Relaxed structures from a DFT study of Al(CH3)Cp adsorbed on Al/Ru-terminated RuAl(110)

They can include metastable forms and reference structures, such as a clean host or a free molecule. Learned potentials proposed many of the starting structures, and made any amorphous part.

A slab (Al33C6H8Ru32), relaxed in rev-vdW-DF2 with the first 32 atoms held:
79
Lattice="10.3674 0 0 -3.4558 9.7744 0 0 0 25" pbc="T T F"
Ru 0.864 1.222 6
Al 3.456 1.222 6
Ru 6.048 1.222 6
Al 8.639 1.222 6
Al 0 3.665 6
Ru 2.592 3.665 6
Al 5.184 3.665 6
Ru 7.776 3.665 6
Ru -0.864 6.109 6
Al 1.728 6.109 6
Ru 4.32 6.109 6
Al 6.912 6.109 6
Al -1.728 8.553 6
Ru 0.864 8.553 6
Al 3.456 8.553 6
Ru 6.048 8.553 6
Al 0 0 8.116
Ru 2.592 0 8.116
Al 5.184 0 8.116
Ru 7.776 0 8.116
Ru -0.864 2.444 8.116
Al 1.728 2.444 8.116
Ru 4.32 2.444 8.116
Al 6.912 2.444 8.116
Al -1.728 4.887 8.116
Ru 0.864 4.887 8.116
Al 3.456 4.887 8.116
Ru 6.048 4.887 8.116
Ru -2.592 7.331 8.116
Al 0 7.331 8.116
Ru 2.592 7.331 8.116
Al 5.184 7.331 8.116
Ru 0.863 1.219 10.207
Al 3.464 1.216 10.217
Ru 6.057 1.216 10.217
Al 8.652 1.241 10.219
Al 5.176 3.649 10.162
Ru 2.594 3.667 10.207
Ru 7.782 3.683 10.249
Ru -0.878 6.097 10.249
Al 1.714 6.091 10.219
Ru 4.306 6.123 10.208
Al 6.9 6.117 10.229
Ru 0.872 8.546 10.217
Al -1.715 8.566 10.162
Al 3.449 8.557 10.191
Ru 6.03 8.56 10.208
Al 0.008 3.66 10.286
Al 10.332 0.038 12.342
Al 1.789 2.401 12.291
Ru 4.383 2.483 12.294
Ru 5.956 4.833 12.285
Al 3.408 4.908 12.341
Al 5.204 7.316 12.326
Ru -2.571 7.435 12.285
Ru 2.611 7.362 12.283
Ru -0.881 9.701 12.295
Ru 4.296 9.746 12.283
Al 5.155 0.02 12.364
Ru -0.825 2.438 12.443
Al 6.977 2.429 12.36
Ru 0.882 4.853 12.442
Al 8.626 4.896 12.401
Al 0.035 7.274 12.359
Al 7.099 5.976 14.228
C -0.052 2.796 14.506
C 8.945 3.209 14.498
C 0.804 4.006 14.505
C -0.042 5.16 14.498
C -1.486 4.717 14.654
H 8.159 2.601 14.949
H 0.269 6.105 14.948
H 0.291 1.862 14.955
H 1.799 3.993 14.955
H 8.532 4.965 15.679
H 5.481 7.103 15.877
C 6.38 6.478 15.995
H 6.099 5.587 16.581
H 7.117 7.051 16.581

A slab (Al33C6H8Ru32), relaxed in rev-vdW-DF2 with the first 32 atoms held:
79
Lattice="10.3674 0 0 -3.4558 9.7744 0 0 0 25" pbc="T T F"
Ru 0.864 1.222 6
Al 3.456 1.222 6
Ru 6.048 1.222 6
Al 8.639 1.222 6
Al 0 3.665 6
Ru 2.592 3.665 6
Al 5.184 3.665 6
Ru 7.776 3.665 6
Ru -0.864 6.109 6
Al 1.728 6.109 6
Ru 4.32 6.109 6
Al 6.912 6.109 6
Al -1.728 8.553 6
Ru 0.864 8.553 6
Al 3.456 8.553 6
Ru 6.048 8.553 6
Al 0 0 8.116
Ru 2.592 0 8.116
Al 5.184 0 8.116
Ru 7.776 0 8.116
Ru -0.864 2.444 8.116
Al 1.728 2.444 8.116
Ru 4.32 2.444 8.116
Al 6.912 2.444 8.116
Al -1.728 4.887 8.116
Ru 0.864 4.887 8.116
Al 3.456 4.887 8.116
Ru 6.048 4.887 8.116
Ru -2.592 7.331 8.116
Al 0 7.331 8.116
Ru 2.592 7.331 8.116
Al 5.184 7.331 8.116
Ru 0.856 1.23 10.233
Al 3.459 1.237 10.229
Ru 6.05 1.202 10.198
Ru 2.59 3.664 10.231
Al 5.171 3.653 10.228
Ru 7.789 3.678 10.204
Ru -0.859 6.117 10.203
Al 1.745 6.123 10.153
Ru 4.331 6.094 10.205
Al 6.912 6.123 10.204
Ru 0.848 8.547 10.193
Al 3.454 8.53 10.21
Al -1.738 8.559 10.219
Ru 6.032 8.565 10.227
Al 8.643 1.218 10.27
Al -0.009 3.646 10.263
Al 6.867 2.484 12.176
Ru 2.609 0.01 12.304
Al 1.698 2.449 12.331
Al -1.691 4.904 12.283
Ru 6.053 4.941 12.289
Ru 0.917 4.972 12.296
Ru 2.541 7.259 12.272
Al 5.137 7.336 12.327
Ru 7.753 7.324 12.302
Al 1.743 9.731 12.265
Al -3.43 9.772 12.33
Ru 4.332 2.436 12.385
Al 3.495 4.857 12.358
Al -0.044 7.367 12.353
Ru 4.312 9.746 12.422
Ru 9.408 2.41 12.58
C 5.965 1.941 14.232
C 6.486 0.541 14.251
Al 0.178 3.827 14.275
C 7.917 0.622 14.477
H 4.907 2.224 14.461
C 7.06 2.8 14.508
C 8.31 2.046 14.599
H 6.96 3.874 14.705
H 2.423 9.524 14.702
H 5.01 9.628 15.024
H 8.983 2.297 15.427
C 0.3 4.029 16.229
H 1.091 4.755 16.469
H 0.546 3.08 16.733
H -0.641 4.407 16.658

A slab (Al33C6H8Ru32), relaxed in rev-vdW-DF2 with the first 32 atoms held:
79
Lattice="10.3674 0 0 -3.4558 9.7744 0 0 0 25" pbc="T T F"
Ru 0.864 1.222 6
Al 3.456 1.222 6
Ru 6.048 1.222 6
Al 8.639 1.222 6
Al 0 3.665 6
Ru 2.592 3.665 6
Al 5.184 3.665 6
Ru 7.776 3.665 6
Ru -0.864 6.109 6
Al 1.728 6.109 6
Ru 4.32 6.109 6
Al 6.912 6.109 6
Al -1.728 8.553 6
Ru 0.864 8.553 6
Al 3.456 8.553 6
Ru 6.048 8.553 6
Al 0 0 8.116
Ru 2.592 0 8.116
Al 5.184 0 8.116
Ru 7.776 0 8.116
Ru -0.864 2.444 8.116
Al 1.728 2.444 8.116
Ru 4.32 2.444 8.116
Al 6.912 2.444 8.116
Al -1.728 4.887 8.116
Ru 0.864 4.887 8.116
Al 3.456 4.887 8.116
Ru 6.048 4.887 8.116
Ru -2.592 7.331 8.116
Al 0 7.331 8.116
Ru 2.592 7.331 8.116
Al 5.184 7.331 8.116
Ru 0.856 1.195 10.211
Ru 6.05 1.225 10.226
Al -0.009 3.662 10.218
Ru 2.603 3.707 10.157
Al 5.18 3.655 10.217
Ru 7.793 3.66 10.229
Ru -0.857 6.1 10.222
Al 1.721 6.137 10.234
Ru 4.329 6.116 10.189
Al 6.914 6.097 10.228
Al -1.721 8.534 10.208
Al 3.438 8.537 10.163
Ru 6.048 8.547 10.203
Ru 0.842 8.578 10.224
Al 3.465 1.222 10.271
Al 8.654 1.239 10.282
Al 1.79 2.497 12.065
Al 5.125 0.051 12.332
Al 6.936 2.43 12.289
Ru 6.002 4.839 12.302
Ru 0.81 4.896 12.331
Al 3.407 4.981 12.28
Ru -2.556 7.317 12.288
Al 0.045 7.34 12.347
Al 5.24 7.289 12.349
Ru 2.636 7.414 12.305
Ru 4.261 9.691 12.318
Al 6.87 9.745 12.303
Ru 4.262 2.516 12.432
Al 8.584 4.868 12.369
Ru -0.937 9.744 12.482
Ru -0.734 2.445 12.591
C 2.664 2.345 14.081
C 1.19 2.833 14.106
Al 8.318 1.145 14.298
C 1.258 0.449 14.38
C 2.628 0.908 14.412
C 0.345 1.676 14.436
H 3.351 3.026 14.618
H 1.02 3.804 14.596
H 3.407 0.448 15.025
H -2.489 9.343 14.958
H -0.171 1.757 15.41
C 7.88 1.141 16.218
H 6.804 0.942 16.342
H 8.105 2.107 16.699
H 8.424 0.353 16.763

A slab (Al33C6H8Ru32), relaxed in rev-vdW-DF2 with the first 32 atoms held:
79
Lattice="10.3674 0 0 -3.4558 9.7744 0 0 0 25" pbc="T T F"
Ru 0.864 1.222 6
Al 3.456 1.222 6
Ru 6.048 1.222 6
Al 8.639 1.222 6
Al 0 3.665 6
Ru 2.592 3.665 6
Al 5.184 3.665 6
Ru 7.776 3.665 6
Ru -0.864 6.109 6
Al 1.728 6.109 6
Ru 4.32 6.109 6
Al 6.912 6.109 6
Al -1.728 8.553 6
Ru 0.864 8.553 6
Al 3.456 8.553 6
Ru 6.048 8.553 6
Al 0 0 8.116
Ru 2.592 0 8.116
Al 5.184 0 8.116
Ru 7.776 0 8.116
Ru -0.864 2.444 8.116
Al 1.728 2.444 8.116
Ru 4.32 2.444 8.116
Al 6.912 2.444 8.116
Al -1.728 4.887 8.116
Ru 0.864 4.887 8.116
Al 3.456 4.887 8.116
Ru 6.048 4.887 8.116
Ru -2.592 7.331 8.116
Al 0 7.331 8.116
Ru 2.592 7.331 8.116
Al 5.184 7.331 8.116
Ru 0.873 1.216 10.217
Al 3.468 1.241 10.219
Ru 6.047 1.219 10.207
Al 8.647 1.216 10.218
Al -0.008 3.649 10.162
Ru 2.598 3.683 10.249
Ru 7.778 3.667 10.207
Ru -0.877 6.123 10.208
Al 1.716 6.117 10.229
Ru 4.305 6.097 10.249
Al 6.898 6.091 10.219
Ru 6.056 8.546 10.217
Al -1.735 8.557 10.191
Ru 0.846 8.56 10.208
Al 3.469 8.566 10.162
Al 5.192 3.66 10.286
Al 5.147 0.038 12.341
Al 6.972 2.401 12.291
Ru -0.801 2.484 12.294
Ru 0.772 4.833 12.285
Al 8.591 4.909 12.341
Al 0.021 7.316 12.326
Ru -2.573 7.363 12.283
Ru 2.612 7.435 12.286
Ru -0.888 9.746 12.283
Ru 4.302 9.702 12.294
Al 10.338 0.021 12.364
Al 1.793 2.429 12.36
Ru 4.358 2.438 12.442
Al 3.443 4.896 12.4
Ru 6.065 4.853 12.443
Al 5.219 7.274 12.36
Al 1.916 5.975 14.228
C 5.131 2.794 14.505
C 3.76 3.208 14.498
C 5.987 4.004 14.505
C 5.141 5.159 14.498
C 3.697 4.716 14.655
H 2.974 2.599 14.948
H 5.453 6.103 14.948
H 5.474 1.861 14.955
H 6.981 3.991 14.955
H 3.349 4.962 15.681
H 0.299 7.107 15.876
C 1.192 6.474 15.995
H 0.9 5.582 16.574
H 1.93 7.038 16.588

A slab (Al33C6H8Ru32), relaxed in rev-vdW-DF2 with the first 32 atoms held:
79
Lattice="10.3674 0 0 -3.4558 9.7744 0 0 0 25" pbc="T T F"
Ru 0.864 1.222 6
Al 3.456 1.222 6
Ru 6.048 1.222 6
Al 8.639 1.222 6
Al 0 3.665 6
Ru 2.592 3.665 6
Al 5.184 3.665 6
Ru 7.776 3.665 6
Ru -0.864 6.109 6
Al 1.728 6.109 6
Ru 4.32 6.109 6
Al 6.912 6.109 6
Al -1.728 8.553 6
Ru 0.864 8.553 6
Al 3.456 8.553 6
Ru 6.048 8.553 6
Al 0 0 8.116
Ru 2.592 0 8.116
Al 5.184 0 8.116
Ru 7.776 0 8.116
Ru -0.864 2.444 8.116
Al 1.728 2.444 8.116
Ru 4.32 2.444 8.116
Al 6.912 2.444 8.116
Al -1.728 4.887 8.116
Ru 0.864 4.887 8.116
Al 3.456 4.887 8.116
Ru 6.048 4.887 8.116
Ru -2.592 7.331 8.116
Al 0 7.331 8.116
Ru 2.592 7.331 8.116
Al 5.184 7.331 8.116
Ru 0.873 1.207 10.22
Al 3.455 1.23 10.187
Ru 6.04 1.23 10.208
Al 8.651 1.234 10.162
Al -0.004 3.645 10.21
Ru 2.588 3.666 10.22
Al 5.192 3.686 10.224
Ru 7.765 3.661 10.213
Ru -0.858 6.094 10.199
Al 1.733 6.119 10.218
Ru 4.311 6.118 10.214
Al -1.731 8.527 10.216
Ru 0.865 8.565 10.211
Ru 6.048 8.559 10.216
Al 6.918 6.104 10.288
Al 3.442 8.548 10.269
Al 5.21 7.319 12.244
Ru 2.622 0.03 12.273
Al 5.228 0.01 12.326
Ru 7.822 0.1 12.325
Ru 4.282 2.431 12.283
Ru 9.464 2.362 12.297
Al -1.711 4.845 12.282
Ru 0.867 4.862 12.278
Al 3.492 4.895 12.346
Al -0.035 7.342 12.279
Al 1.687 2.437 12.356
Al 6.852 2.482 12.355
Ru -2.556 7.313 12.448
Ru 2.526 7.289 12.429
Al -3.421 9.705 12.385
Ru 6.052 4.913 12.48
H 1.693 6.908 14.283
Al 3.988 8.408 14.256
C 6.906 5.256 14.518
C 7.828 6.419 14.502
C 5.565 5.749 14.586
C 7.047 7.619 14.569
H 7.214 4.298 14.942
H -1.525 6.335 14.897
C 5.603 7.253 14.859
H 4.765 5.152 15.027
C 2.349 7.529 14.987
H -2.909 8.53 15.009
H 1.645 8.247 15.43
H 2.661 6.785 15.737
H 5.447 7.368 15.959
